Calculated properties

formula	space group	system	method	result
Rb₃OsS₄	I4/mmm	-	PBEsol+SOC	density of states within about 0.2 eV of the Fermi level 0.762 states/eV per atom; largest spin moment on one atom 0.290 μB; largest orbital moment on one atom, in size 0.039 μB
FePd2Ni	P2/m	at 4 GPa	WC	density of states within about 0.2 eV of the Fermi level 0.957 states/eV per atom; mean Fermi velocity 3.077 10⁵ m/s; spin polarisation near the Fermi level -69.43 %; largest spin moment on one atom 3.059 μB
Na₂MnI₆	Fm-3m	-	optB86b-vdW	density of states within about 0.2 eV of the Fermi level 0.365 states/eV per atom; spin polarisation near the Fermi level 21.38 %; largest spin moment on one atom 3.265 μB
Cr4BC	I422	-0.8% biaxial strain in the (001) plane	M11-L	density of states within about 0.2 eV of the Fermi level 0.738 states/eV per atom
Cd3PbTe4	Pm-3m	-	optB88-vdW	density of states within about 0.2 eV of the Fermi level 0.299 states/eV per atom
Pt₃Ni	P4/mmm	under uniaxial strain of +1.6% in the [001] direction	vdW-DF-C09	density of states within about 0.2 eV of the Fermi level 1.621 states/eV per atom; mean Fermi velocity 3.138 10⁵ m/s; spin polarisation near the Fermi level -22.93 %; largest spin moment on one atom 0.688 μB
InBi₂Se₄	R-3m	-	vdW-DF3-opt1	density of states within about 0.2 eV of the Fermi level 0.582 states/eV per atom
In5AsSb4	R-3m	at 6 GPa	rSCAN	density of states within about 0.2 eV of the Fermi level 0.549 states/eV per atom